Simulation summary

rev-vdW-DF2 predicts that In2Ga4Te3SSe2 in Cm (remark: doubtful: it includes the strain energy of another functional's geometry) has an enthalpy of formation of -0.4 eV atom⁻¹.
DFT (r2SCAN) gives RhCu2Al in F-43m an enthalpy of formation of -0.4 eV atom⁻¹.
PET-MAD-S 1.6 (machine-learned potential) predicts that AgInZrTe3 in P21/m has an enthalpy of formation of -0.6 eV atom⁻¹.
hybrid DFT (HSE06) predicts that V2MoIr in Fm-3m has an enthalpy of formation of -0.4 eV atom⁻¹.
PBEsol+D3(BJ) gives RbKCaH4 in I4mm an enthalpy of formation of -0.4 eV atom⁻¹.
DFT (LDA) gives Zr2PdSi2 in Immm an enthalpy of formation of -1.0 eV atom⁻¹.
SevenNet-l3i5 (machine-learned potential) gives SnPbGeTe3 in Cc an enthalpy of formation of -0.3 eV atom⁻¹.
DFT (r2SCAN) predicts that Ti2Pt2SnSi in R3m has an enthalpy of formation of -1.0 eV atom⁻¹.
DFT (PBEsol) gives Rh2GaGe in Fm-3m an enthalpy of formation of -0.5 eV atom⁻¹.
r2SCAN+rVV10 predicts that V2Mn3Si in R-3m (remark: doubtful) has an enthalpy of formation of -0.2 eV atom⁻¹.
AM05 predicts that Zr2Ta3Al in Cmmm (remark: doubtful: it includes the strain energy of another functional's geometry) has an enthalpy of formation of 0.0 eV atom⁻¹.
AM05 gives Ni2GaGe in P63/mmc (remark: doubtful: it includes the strain energy of another functional's geometry) an enthalpy of formation of -0.3 eV atom⁻¹.